Q: What does r²SCAN+rVV10 give for HBr adsorbed on bare α-Al2O3(1-102) (coverage 0.82 per nm², intact) (remark: at best metastable, as a reacted form is lower in r2SCAN+rVV10)?
A: The closest bonding distance of adsorbate Br to surface Al is 2.72 Å and the largest-magnitude change in Br-H bond length on adsorption (signed) is 0.012 Å.

Q: What does rev-vdW-DF2 give for Al(CH<sub>3</sub>CH(CH<sub>2</sub>)CH<sub>3</sub>)3Br adsorbed at the Al termination of D0₂₃ ZrAl<sub>3</sub>(110)?
A: The shortest interfacial Br–Al bond, adsorbate Br to surface Al is 2.50 Å, the intramolecular Al–Br bond length of the adsorbed species is 2.61 Å, the d<sub>max</sub>(Al-C) within the adsorbate is 2.05 Å and the longest intra-adsorbate C-C bond length is 1.55 Å.